Calculated properties

We ran r²SCAN on Mg3Zr (space group P4/nmm) and found that its ⟨q_Bader⟩(Mg) is 0.09 e and its ⟨q_Bader⟩(Zr) is -0.27 e.
When TiIrAl (space group P-62m) is calculated with r²SCAN, the ⟨q_Bader⟩(Ti) is 1.47 e, the ⟨q_Bader⟩(Ir) is -3.24 e and the ⟨q_Bader⟩(Al) is 1.78 e.